First-principles data

Formula & System & Theory & Remark & Result \\
\hline
nitrogen substituting for oxygen in amorphous indium gallium oxide with In:Ga = 1:1 & at an O site originally bonded to Ga at 1.82 Å, In at 2.03 Å, Ga at 2.11 Å & DD-PBE0 & a learned potential made the glass; not checked against measurements, and a related check on crystals missed; a single hole may be bound too weakly; one site in one model; includes a lasting rearrangement of the glass & U_eff -0.42 eV \\
amorphous In-Ga-Zn-O (In:Ga:Zn = 1:3:6) & Ga atom (bonded to 4 O at 1.83 to 1.90 Å), quenched structure 4, no defects & HSE06 on r2SCAN geometries & such values missed their lab check; a learned potential made the glass & ⁷¹Ga quadrupole coupling C_Q (eQV_zz/h) 18.3 MHz \\
Si4O5N2/Si(001) interface with a nearby nitrogen vacancy & distance to interface 1 = 3.4 Å, in a-Si4O5N2, Si coordination number 3 & TASK & one site in one model; one charge is only metastable; the same calculation in HSE06 missed its lab check & (0/-1) charge transition level above the Si VBM 1.06 eV \\
O interstitial in low-density amorphous InGaZnO4 (5.24 g/cm³) & at a site where it rests at charge 0 as a peroxide ion, with O bonded to Ga at 1.93 Å, In at 2.14 Å, and O bonded to In at 2.24 Å, Zn at 2.31 Å, In at 2.31 Å, Fermi level at the conduction band minimum, against ½O2 & DD-PBE0 & a learned potential made the glass; not checked against measurements, and a related check on crystals missed; one site in one model & ΔEf (charge 0) 0.98 eV; ΔEf (charge -2) -1.54 eV \\
Si(CH3)(OC(CF3)(CHC(CF3)(O)))/Ir(111) & - & rev-vdW-DF2 & - & net Bader charge of the adsorbate 0.03 e; adsorption-induced work function change at a coverage of one adsorbate per 1.61 nm² 0.04 eV; maximum harmonic vibrational wavenumber of the adsorbate 3029 1/cm \\
gas-phase dissociative ionization e⁻ + Au(CNMe) → Au + CNMe⁺ + 2 e⁻ & CNMe: methyl isocyanide & ωB97M-V//ωB97X-D3(BJ) & not checked against measurements & Eth (thermochemical, 0 K) 12.28 eV \\
nitrogen substituting for oxygen in amorphous indium zinc oxide with In:Zn = 5:1 & O site, first-shell In at 2.08, 2.13, 2.17 and 2.27 Å in the undefected cell & HISS & a learned potential made the glass; not checked against measurements, and a related check on crystals missed; one site in one model & transition level ε(1+/1-) measured down from the CBM 1.03 eV; transition level ε(1+/1-) measured from the VBM 1.61 eV \\
dissociative electron capture by gaseous C6F14 to give CF3CF2CFCF2CF2CF3⁻ and atomic fluorine & parent molecule: perfluorohexane & B2GP-PLYP-D3(BJ)//ωB97X-D3(BJ) & not checked against measurements & Eth (thermochemical, 0 K) 1.91 eV \\
interstitial H near the interface of SiO2 on Si(001) under 1.5% biaxial compression & 5.7 Å inside a-SiO2 from interface 1, coordinated by 1 O (q = +1) or 1 Si (q = -1) & HISS & one site in one model; a metastable level in HSE06; the same calculation in HSE06 missed its lab check & (0/-1) charge transition level above the Si VBM 0.56 eV \\
sinoite (disilicon dinitride oxide) & Si-site B paired with an interstitial H atom, q = 0 & r²SCAN & such values missed their lab check & initial-state ΔBE(Si 2p) vs. defect-free crystal (single atom at r = 2.9 Å from defect center) -0.13 eV; initial-state ΔBE(Si 2p) vs. defect-free crystal (single atom at r = 3.1 Å from defect center) -0.04 eV; ΔEB(N 1s) relative to the perfect crystal (initial state, mean of 2 atoms 3.1 Å from the defect centre) -0.11 eV; initial-state ΔBE(Si 2p) vs. defect-free crystal (single atom at r = 3.2 Å from defect center) -0.11 eV; initial-state ΔBE(Si 2p) vs. defect-free crystal (single atom at r = 3.4 Å from defect center) -0.04 eV; initial-state ΔBE(N 1s) vs. defect-free crystal (single atom at r = 3.5 Å from defect center) 0.12 eV \\
amorphous TiO2 with 4.1 OH per nm² & reaction [C6H6N]* + Ru(tmm)(CO)3 → [C6H6N]Ru(tmm)(CO)2* + CO (Ru(tmm)(CO)3 = tricarbonyl(trimethylenemethane)ruthenium) at a full inhibitor layer of aniline (bound by aniline + OH* → C6H6N* + H2O; 2.7 per nm²), 1.46 nm² cell, gas at 10 Pa & transition-state theory on HSE06-D3(BJ)//r2SCAN+rVV10 & not checked against measurements; an unconfirmed saddle; one patch of a glass that a learned potential made; with estimated vibrations & base-10 logarithm of the unimolecular rate constant from the adsorbed state in s⁻¹ at 250 °C -6.1 \\
gaseous ZnMe(hmds) & name: (bis(trimethylsilyl)amido)(methyl)zinc & binary-encounter-Bethe (BEB) theory on Hartree-Fock orbitals with an ωB97M-V threshold & not checked against measurements & peak total electron-impact ionisation cross-section 30.9 Å²; electron energy at which the ionization cross section peaks 74 eV \\